DFT results

[MS-B86bl] NbSe8TiW2 [P-6m2, #187], neutral vacant W site, supercell of 36 atoms: density of states within about 0.4 eV of the Fermi energy = 0.524 states/eV per atom
[HSE06 hybrid DFT] ordered LaRh2Ga1.5Al0.5 [C222, #21], Si replacing Ga (5-fold site), sublattice concentration 1/9: density of states within about 0.4 eV of the Fermi energy = 0.410 states/eV per atom
[rev-vdW-DF2] ordered SnS1.5Te0.5 [Pm, #6], Ge replacing Sn (site 2 of 4), sublattice concentration 1/8: density of states within about 0.4 eV of the Fermi energy = 0.208 states/eV per atom
[HSE06 hybrid DFT] MoPt4 [C2/m, #12], Ni replacing Pt, sublattice concentration 1/24: density of states within about 0.4 eV of the Fermi energy = 0.654 states/eV per atom
[DFT (PBEsol)] ZrRuAl [P31m], Cd substituting for Al, 1 in 9: density of states within about 0.4 eV of the Fermi energy = 0.699 states/eV per atom
[r2SCAN+D4] AuMg2 [Pnma, #62], neutral Mg interstitial, supercell of 24 atoms: density of states within about 0.4 eV of the Fermi energy = 0.290 states/eV per atom
[DFT (PBEsol)] Ni5Cu2Ga [I4/mmm]: density of states within about 0.4 eV of the Fermi energy = 1.031 states/eV per atom, DOS spin polarization near EF = -19.89 %, maximum local spin moment = 0.289 μ_B
[HSE12s] B2CrV [Amm2, #38], Ti replacing vanadium, sublattice concentration 1/7: density of states within about 0.4 eV of the Fermi energy = 0.312 states/eV per atom
[DFT (PBEsol)] Mg2Pd3Sb [P-3m1, #164], neutral Mg on the Sb site, supercell of 36 atoms: density of states within about 0.4 eV of the Fermi energy = 0.365 states/eV per atom
[r2SCAN+SOC] ordered ZrMoSi0.5Ge0.5 [P21/m, #11]: density of states within about 0.4 eV of the Fermi energy = 0.435 states/eV per atom
[GAM] O6ReU [P4/mmm, #123]: density of states within about 0.4 eV of the Fermi energy = 0.931 states/eV per atom, enthalpy of mixing ΔH_mix from the Pm-3m end members UO3 and ReO3 = 118.8 meV per atom
[optB86b-vdW] B2Cr3 [P4/mbm, #127]: density of states within about 0.4 eV of the Fermi energy = 0.809 states/eV per atom
[r2SCAN meta-GGA] AlCuMg14 [P-6m2, #187]: density of states within about 0.4 eV of the Fermi energy = 0.322 states/eV per atom
[HSE06 hybrid DFT] Pd2Si [P31m, #157]: density of states within about 0.4 eV of the Fermi energy = 0.163 states/eV per atom
[DFT (PBEsol)] NbO8Ti2W [Cmm2, #35]: density of states within about 0.4 eV of the Fermi energy = 0.572 states/eV per atom
[DFT (PBEsol)] NiSe6Ta2, P replacing Se (site 2 of 3) in a sheet, sublattice concentration 1/18: density of states within about 0.4 eV of the Fermi energy = 0.318 states/eV per atom
[HISS] S8TaW3 [Imm2, #44], Cl replacing S (site 4 of 4), sublattice concentration 1/16: density of states within about 0.4 eV of the Fermi energy = 0.122 states/eV per atom
[HSE06 hybrid DFT] ordered ZrTa0.25Nb0.75N2 [Amm2, #38]: density of states within about 0.4 eV of the Fermi energy = 0.324 states/eV per atom
[r2SCAN meta-GGA] BiLa4P2Te [P2/m, #10]: density of states within about 0.4 eV of the Fermi energy = 0.334 states/eV per atom
[PBEsol+D3(BJ)] Ag3InLa2Zn4 [P-4m2, #115]: density of states within about 0.4 eV of the Fermi energy = 0.697 states/eV per atom
[optB86b-vdW] B2Mn [P6/mmm, #191], N replacing B, sublattice concentration 1/16: density of states within about 0.4 eV of the Fermi energy = 0.383 states/eV per atom, total magnetic moment per cell = 0.001 μ_B, maximum local spin moment = 2.134 μ_B
[HSE06 hybrid DFT] AgF6Te [Fm-3m, #225]: density of states within about 0.4 eV of the Fermi energy = 0.148 states/eV per atom
[r2SCAN+rVV10] Ca2GaRh4Sn3 [C222, #21], Bi replacing Sn (4-fold site), sublattice concentration 1/9: density of states within about 0.4 eV of the Fermi energy = 0.464 states/eV per atom
[r2SCAN meta-GGA] Ti6Pt7Al16 [Fm-3m], Ni substituting for Pt (site 1 of 2), 1 in 7: density of states within about 0.4 eV of the Fermi energy = 0.319 states/eV per atom
[r2SCAN meta-GGA] ordered Sc3In0.25Al0.75 [P4/mmm, #123], Ge replacing Al (site 2 of 2), sublattice concentration 1/6: density of states within about 0.4 eV of the Fermi energy = 1.338 states/eV per atom
[DFT (PBEsol)] Pd4Cu3In2 [C2/m], neutral Cu-on-Pd antisite (next to 6 Cu, 3 In and 3 Pd), 36-atom cell: density of states within about 0.4 eV of the Fermi energy = 0.354 states/eV per atom
[DFT (PBEsol)] SrLaAg2Ge2 [P-3m1], neutral Ag vacancy, 24-atom cell: density of states within about 0.4 eV of the Fermi energy = 0.661 states/eV per atom
[r2SCAN+rVV10] GeLaMn2Si [I4mm, #107], Re replacing Mn, sublattice concentration 1/10: density of states within about 0.4 eV of the Fermi energy = 0.554 states/eV per atom, DOS spin polarization near EF = -27.88 %, total magnetic moment per cell = 33.97 μ_B, maximum local spin moment = 3.879 μ_B
[vdW-DF-cx] MoS8SnW2 [Pmm2, #25]: density of states within about 0.4 eV of the Fermi energy = 0.216 states/eV per atom
[r2SCAN meta-GGA] Ag3Ba3Mg [P-1, #2]: density of states within about 0.4 eV of the Fermi energy = 0.677 states/eV per atom
[AM05] AlCNb2 MAX phase, Ca replacing Nb, dopant: Ca, 6.25%: density of states within about 0.4 eV of the Fermi energy = 0.365 states/eV per atom
[r2SCAN meta-GGA] FeNi6Zn [P4/mmm, #123]: density of states within about 0.4 eV of the Fermi energy = 0.625 states/eV per atom, DOS spin polarization near EF = -49.39 %, maximum local spin moment = 3.083 μ_B